{"compound": "As2 Cs1 In1 Zn1", "space_group": "I-4m2", "method": "AMSET (on HSE06's bands)", "mobility of electrons in the photodiode [cm²/(V s)]": 66.5, "mobility of holes in the photodiode [cm²/(V s)]": 20.0}